First-principles data

* triclinic Cd₂Ga₂Sn₃ in P1̄: HSE06 hybrid DFT theoretical band gap 0.00 eV